HCHO* → CH2* + O* on Mo(110) already carrying 6.2 × 10¹⁴ Br adatoms/cm², in-plane cell area 1.12 nm² by harmonic transition-state theory on optB88-vdW//rev-vdW-DF2 (remark: the same calculation in rev-vdW-DF2 missed its lab check on clean surfaces' barriers) → log10 of the forward rate constant in s⁻¹ at 200 °C 10.8, log10 of the forward rate constant in s⁻¹ at 300 °C 11.3, log10 of the forward rate constant in s⁻¹ at 400 °C 11.7, 300 °C reverse rate constant per site at unit coverages, log10(k/s⁻¹) -5.7
surface reaction OCCHCO_ads → CHCO_ads + CO_ads over Rh(100) by harmonic transition-state theory on rev-vdW-DF2 (remark: this method missed its lab check on barriers) → log10 of the forward rate constant in s⁻¹ at 200 °C 11.4, log10 of the forward rate constant in s⁻¹ at 300 °C 11.8, log10 of the forward rate constant in s⁻¹ at 400 °C 12.1, 300 °C reverse rate constant per site at unit coverages, log10(k/s⁻¹) 1.5
the reaction CH3CH2I* → C2H5* + I* on Ru(0001) precovered with 1.3 dmbd per nm², 1.59 nm² cell, dmbd: 2,3-dimethylbutadiene by harmonic transition-state theory on rev-vdW-DF2 (remark: this method missed its lab check on clean surfaces' barriers; further bonds break past the saddle) → log10 of the forward rate constant in s⁻¹ at 200 °C 11.9, log10 of the forward rate constant in s⁻¹ at 300 °C 12.1, log10 of the forward rate constant in s⁻¹ at 400 °C 12.2, 300 °C reverse rate constant per site at unit coverages, log10(k/s⁻¹) -0.8
reaction Al(C2H5)2(EtCp)* → Al(C2H5)2* + (EtCp)* on Al-terminated NiAl(100) by harmonic transition-state theory on rev-vdW-DF2 (remark: this method missed its lab check on barriers; an adsorbate's ring lies on the surface, and has nearly left its metal) → log10 of the forward rate constant in s⁻¹ at 200 °C 6.8, log10 of the forward rate constant in s⁻¹ at 300 °C 8.0, log10 of the forward rate constant in s⁻¹ at 400 °C 8.9
reaction SiI3N(C(CH3)(NCH3))(CH3)* → SiI2N(C(CH3)(NCH3))(CH3)* + I* on Ni/Si-terminated NiSi(010) (axes b < a < c) by harmonic transition-state theory on optB88-vdW//rev-vdW-DF2 (remark: the same calculation in rev-vdW-DF2 missed its lab check on barriers; a lower, chelated state may have been missed) → log10 of the forward rate constant in s⁻¹ at 200 °C 10.9, log10 of the forward rate constant in s⁻¹ at 300 °C 11.3, log10 of the forward rate constant in s⁻¹ at 400 °C 11.6
the reaction Al(acac)* → Al* + acac* on Pt(111), acac: acetylacetonate by harmonic transition-state theory on rev-vdW-DF2 (remark: this method missed its lab check on barriers) → log10 of the forward rate constant in s⁻¹ at 200 °C -12.5, log10 of the forward rate constant in s⁻¹ at 300 °C -8.1, log10 of the forward rate constant in s⁻¹ at 400 °C -5.0, 300 °C reverse rate constant per site at unit coverages, log10(k/s⁻¹) 11.4
the reaction CH3CCH* → CH3CC* + H* on Al-terminated D023-ZrAl3(110) by harmonic transition-state theory on rev-vdW-DF2 (remark: this method missed its lab check on barriers) → log10 of the forward rate constant in s⁻¹ at 200 °C -3.7, log10 of the forward rate constant in s⁻¹ at 300 °C -0.7, log10 of the forward rate constant in s⁻¹ at 400 °C 1.4, 300 °C reverse rate constant per site at unit coverages, log10(k/s⁻¹) 4.8, log₁₀ of the surface reaction probability per collision from the gas phase at 300 °C 0.0
reaction Ru(cyclo[CCHCHCHCHCH])(chd)* → Ru(chd)* + cyclo[CCHCHCHCHCH]* on Al/Ru-terminated RuAl(110), chd: 1,3-cyclohexadiene by harmonic transition-state theory on rev-vdW-DF2 (remark: this method missed its lab check on barriers; an adsorbate's ring lies on the surface, and has nearly left its metal) → log10 of the forward rate constant in s⁻¹ at 200 °C -0.7, log10 of the forward rate constant in s⁻¹ at 300 °C 1.6, log10 of the forward rate constant in s⁻¹ at 400 °C 3.3
CHCCCHCCHO* + O* → CHCCCHCCO* + OH* on Ir(100) by harmonic transition-state theory on optB88-vdW//rev-vdW-DF2 (remark: the same calculation in rev-vdW-DF2 missed its lab check on barriers; close to its periodic image, so may depend on the cell's size) → log10 of the forward rate constant in s⁻¹ at 200 °C, per site at unit coverages -1.6, log10 of the forward rate constant in s⁻¹ at 300 °C, per site at unit coverages 1.2, log10 of the forward rate constant in s⁻¹ at 400 °C, per site at unit coverages 3.1, 300 °C reverse rate constant per site at unit coverages, log10(k/s⁻¹) -0.6
reaction Pt(CH3)3(Cp)* → Pt(cyclo[CCHCHCHCH])(CH3)3* + H* on Si-terminated PtSi(011) (axes b < a < c) precovered with 5.7 Cl per nm², in-plane cell area 1.58 nm² by harmonic transition-state theory on r2SCAN+rVV10//rev-vdW-DF2 (remark: the same calculation in rev-vdW-DF2 missed its lab check on clean surfaces' barriers; the surface itself rearranges; the layer rearranges into a higher form than its reference, and a lower one may exist; may be too fast, as any rise to the separated fragments isn't counted) → log10 of the forward rate constant in s⁻¹ at 200 °C -1.0, log10 of the forward rate constant in s⁻¹ at 300 °C 1.2, log10 of the forward rate constant in s⁻¹ at 400 °C 2.8, log10 γ (reaction probability per gas-phase collision with the surface, no blocking by the layer, 300 °C) -12.7
loss of one I atom from adsorbed SiIOCH(CH3)2 to the Si/Ti-terminated Ti5Si3(0001) surface, leaving SiOCH(CH3)2* and I* by harmonic transition-state theory on optB88-vdW//rev-vdW-DF2 (remark: the same calculation in rev-vdW-DF2 missed its lab check on barriers; the program warned about an electronic state) → log10 of the forward rate constant in s⁻¹ at 200 °C 3.6, log10 of the forward rate constant in s⁻¹ at 300 °C 5.2, log10 of the forward rate constant in s⁻¹ at 400 °C 6.3, 300 °C reverse rate constant per site at unit coverages, log10(k/s⁻¹) -1.7
dissociation of adsorbed CH2CH to adsorbed CH2 and CH on Si-terminated HfSi(210) (lattice constants b < c < a) by harmonic transition-state theory on r2SCAN+rVV10//rev-vdW-DF2 (remark: the same calculation in rev-vdW-DF2 missed its lab check on barriers) → log10 of the forward rate constant in s⁻¹ at 200 °C -4.6, log10 of the forward rate constant in s⁻¹ at 300 °C -1.5, log10 of the forward rate constant in s⁻¹ at 400 °C 0.8, 300 °C reverse rate constant per site at unit coverages, log10(k/s⁻¹) -3.0